Calculated properties

PBE+D3(BJ) gives a sheet of MoSeTe (two layers, turned 180°, Se over Te) (remark: doubtful) an electron affinity of 3.40 eV.
PBEsol+D3(BJ) gives a sheet of SnZnTe2 (remark: doubtful) an electron affinity of 4.67 eV.
r²SCAN+D3(BJ) predicts that a two-dimensional (2D) nanosheet of GaSe (parallel-stacked bilayer with Se in the hollow position) has an electron affinity of 3.78 eV.
PBE+D3 gives a two-dimensional (2D) nanosheet of InGaSe$_{2}$ (bilayer, 0° twist, Se atop Se) (remark: doubtful) an electron affinity of 4.70 eV.
LDA predicts that a two-dimensional (2D) nanosheet of Al$_{2}$TeSe (two monolayers stacked with a 180° twist, selenium above tellurium) (remark: doubtful) has an electron affinity of 3.67 eV.
PBE+D3(BJ) gives a sheet of InGaSeTe (remark: doubtful) an electron affinity of 4.17 eV.
HSE06@PBE predicts that a sheet of SnSe2 (two layers, parallel, Se over Se) has an electron affinity of 5.10 eV.
rev-vdW-DF2 predicts that a two-dimensional (2D) nanosheet of MoTe$_{2}$ (bilayer, 0° twist, Te atop Te) has an electron affinity of 4.01 eV.
PBE+D3 gives a two-dimensional (2D) nanosheet of AsSbSe$_{2}$Te (two monolayers stacked with a 180° twist, selenium above arsenic) (remark: doubtful) an electron affinity of 4.61 eV.
LDA gives a two-dimensional (2D) nanosheet of InGaS$_{2}$ (parallel-stacked bilayer with S in the hollow position) (remark: doubtful) an electron affinity of 4.62 eV.
r²SCAN+rVV10 gives a two-dimensional (2D) nanosheet of Bi$_{2}$Se$_{3}$ (double layer, interlayer rotation 180°, Se–Se eclipsed across the interface) an electron affinity of 4.99 eV.
rev-vdW-DF2 predicts that a two-dimensional (2D) nanosheet of CdCl$_{2}$ (bilayer, 0° twist, Cl atop Cl) has an electron affinity of 4.50 eV.
LDA predicts that a sheet of SnBiSbTe4 (two layers, turned 180°, Te over Bi) (remark: doubtful) has an electron affinity of 4.60 eV.
PBE predicts that a two-dimensional (2D) nanosheet of GeC (parallel-stacked bilayer with C in the hollow position) (remark: doubtful) has an electron affinity of 3.22 eV.
LDA gives a sheet of InS (two layers, turned 180°, S over a hollow) an electron affinity of 5.08 eV.
LDA gives a two-dimensional (2D) nanosheet of WO$_{2}$ (double layer, interlayer rotation 180°, O–O eclipsed across the interface) an electron affinity of 5.33 eV.
PBEsol+D3(BJ)+SOC gives a two-dimensional (2D) nanosheet of CuI (double layer, interlayer rotation 180°, I–I eclipsed across the interface) an electron affinity of 2.91 eV.
PBE+D3(BJ) predicts that a two-dimensional (2D) nanosheet of Ga$_{2}$SeS (two monolayers in the same orientation, selenium above sulfur) (remark: doubtful) has an electron affinity of 4.29 eV.
HSE06 predicts that a two-dimensional (2D) nanosheet of ScSbTe$_{3}$ (remark: doubtful) has an electron affinity of 3.43 eV.
HSE06@PBE gives a two-dimensional (2D) nanosheet of Sb$_{2}$Se$_{2}$Te (double layer, interlayer rotation 180°, Se–Se eclipsed across the interface) (remark: doubtful) an electron affinity of 3.98 eV.
PBEsol+D4 gives a sheet of InGaTe2 (two layers, parallel, Te over Ga) (remark: doubtful) an electron affinity of 4.05 eV.
PBE+D3 predicts that a two-dimensional (2D) nanosheet of GaS has an electron affinity of 3.69 eV.
r²SCAN+rVV10 gives a two-dimensional (2D) nanosheet of BP an electron affinity of 4.16 eV.
PBE gives a two-dimensional (2D) nanosheet of PtO$_{2}$ (two monolayers stacked with a 180° twist, oxygen above deeper-lying oxygen) an electron affinity of 5.44 eV.